[DFT (PBEsol)] OH-terminated amorphous SiO2 (4.1 OH nm⁻²), band of the Si-O stretch of OH bonded to Si (mixed with the motion of the slab's own bonds; one mode per cell) at the reacting site after the step O-H* + SiMe3Cl → O-SiMe2Cl* + CH4, 1.5 nm² per periodic cell (remark: not checked against measurements; one small patch, and a learned potential made the glass; the product may have lower forms; less sure, as it couples to atoms that were held): integrated IR absorption intensity per cell, polarised along the surface normal = 45 km/mol
[rev-vdW-DF2] OH-terminated amorphous Al2O3 (7.2 OH nm⁻²), band of the bend of OH bonded to two Al (the 2nd highest in wavenumber of 6 such; one mode per cell), 1.1 nm² per periodic cell (remark: not checked against measurements; one small patch, and a learned potential made the glass): integrated IR absorption intensity per cell, polarised along the surface normal = 1.2 km/mol
[rev-vdW-DF2] Si(001)-(2×1):H surface, band of the twist of SiH2 bonded to two Si (2 modes per cell) at the reacting site before the step H* + H* → H2(g) (with one atom from each of two neighbouring top atoms that aren't dimerised (SiH-H and SiH-H); each site atom also has an outer H), 2.4 nm² per periodic cell (remark: not checked against measurements): integrated IR absorption intensity per cell, polarised along the surface normal = 0.0 km/mol
[DFT (PBEsol)] amorphous Si3N4 with 4.3 F and 4.3 NH per nm², band of the antisymmetric Si-N stretch of NH bonded to two Si (mixed with the bend of NH bonded to two Si; one mode per cell), 1.2 nm² cell (remark: not checked against measurements; one small patch, and a learned potential made the glass): integrated IR absorption intensity per cell, polarised along the surface normal = 0.2 km/mol